alpha-Al₂O₃ in R-3c, rhombohedral, complex formed by Zn at the Al position and Zr at the Al position, spin-1/2 center with charge -1 and roughly C1 symmetry by DD-PBE0 on HSE06 geometries => total spin-up minus spin-down population of the Al atoms 0.03 electrons, total spin-up minus spin-down population of the O atoms 0.26 electrons, total spin-up minus spin-down population of the Zn atoms 0.01 electrons, total spin-up minus spin-down population of the Zr atoms 0.71 electrons